Calculated properties

polar o-Hf0.5Zr0.5O2 with 6.25% of the cations replaced by Si, (001) film with εxx = εyy = -3% in the film plane, one quasirandom Hf15Zr15Si2O64 supercell, monodomain, index 1 for the long axis, index 3 for the polarization direction relative to fluorite by r2SCAN+rVV10 (remark: not checked against measurements) => e31 piezoelectric coefficient -0.67 C/m2, e32 piezoelectric coefficient -1.71 C/m2, e15 piezoelectric coefficient 0.05 C/m2, e24 piezoelectric coefficient 0.85 C/m2
La–Si co-doped polar o-phase Hf0.5Zr0.5O2 (Pca2_1) with La on 12.5% and Si on 6.25% of cation sites, compensated by vacancies on 3.12% of O sites, 0 GPa, Hf13Zr13La4Si2O62 quasirandom supercell, single configuration, single domain, 1-axis on the long axis, 3-axis on the polarization vector as defined from cubic fluorite by r2SCAN+rVV10 (remark: not checked against measurements) => e31 piezoelectric coefficient -0.59 C/m2, e32 piezoelectric coefficient -0.99 C/m2, e15 piezoelectric coefficient -0.02 C/m2, e24 piezoelectric coefficient 0.45 C/m2
Ga-doped polar orthorhombic Hf0.5Zr0.5O2 (Pca2₁) with Ga on 6.25% of cation sites and charge-compensating vacancies on 1.56% of O sites, (001) film with εxx = εyy = -3% in the film plane, one quasirandom Hf15Zr15Ga2O63 supercell, monodomain, index 1 for the long axis, index 3 for the polarization direction relative to fluorite by DFT (PBEsol) (remark: not checked against measurements) => e31 piezoelectric coefficient 0.17 C/m2, e32 piezoelectric coefficient -1.78 C/m2, e15 piezoelectric coefficient 0.16 C/m2, e24 piezoelectric coefficient 1.08 C/m2
Yb-doped polar orthorhombic ZrO2 (Pca2₁) with Yb on 12.5% of cation sites and charge-compensating vacancies on 3.12% of O sites, 0 GPa, Zr28Yb4O62 quasirandom supercell, single configuration, single domain, 1-axis on the long axis, 3-axis on the polarization vector as defined from cubic fluorite by hybrid DFT (HSE06) (remark: not checked against measurements; the polar phase is strongly distorted) => e31 piezoelectric coefficient -0.22 C/m2, e32 piezoelectric coefficient -1.13 C/m2, e15 piezoelectric coefficient -0.06 C/m2, e24 piezoelectric coefficient 0.93 C/m2
Sc-doped polar orthorhombic Hf0.5Zr0.5O2 (Pca2₁) with Sc on 12.5% of cation sites and charge-compensating vacancies on 3.12% of O sites, (111) film with εxx = εyy = -2% in the film plane, one quasirandom Hf14Zr14Sc4O62 supercell, monodomain, index 1 for the long axis, index 3 for the polarization direction relative to fluorite by DFT (r2SCAN) (remark: not checked against measurements; the polar phase is strongly distorted) => e31 piezoelectric coefficient 1.76 C/m2, e32 piezoelectric coefficient -2.03 C/m2, e15 piezoelectric coefficient 0.32 C/m2, e24 piezoelectric coefficient 1.20 C/m2
Y–Ge co-doped polar o-phase ZrO2 (Pca2_1) with Y on 12.5% and Ge on 6.25% of cation sites, compensated by vacancies on 3.12% of O sites, 0 GPa, Zr26Y4Ge2O62 quasirandom supercell, single configuration, single domain, 1-axis on the long axis, 3-axis on the polarization vector as defined from cubic fluorite by DFT (r2SCAN) (remark: not checked against measurements; the polar phase is strongly distorted) => e31 piezoelectric coefficient 0.16 C/m2, e32 piezoelectric coefficient -0.85 C/m2, e15 piezoelectric coefficient 0.11 C/m2, e24 piezoelectric coefficient 0.89 C/m2
polar o-Hf0.5Zr0.5O2 with 9.38% of the cations replaced by Si, 0 GPa, Zr15Hf14Si3O64 quasirandom supercell, single configuration, single domain, 1-axis on the long axis, 3-axis on the polarization vector as defined from cubic fluorite by DFT (PBEsol) (remark: not checked against measurements) => e31 piezoelectric coefficient -2.73 C/m2, e32 piezoelectric coefficient -2.17 C/m2, e15 piezoelectric coefficient -0.63 C/m2, e24 piezoelectric coefficient 1.04 C/m2
polar orthorhombic (Pca21) ZrO2 with Ce on 6.25% of the cation sites, (001) film at -3% biaxial strain, one quasi-random Zr30Ce2O64 cell, single domain, axis 1 the long one and 3 along the polarization as counted from fluorite by r2SCAN+rVV10 (remark: not checked against measurements) => e31 piezoelectric coefficient -0.56 C/m2, e32 piezoelectric coefficient -2.15 C/m2, e15 piezoelectric coefficient 0.05 C/m2, e24 piezoelectric coefficient 0.92 C/m2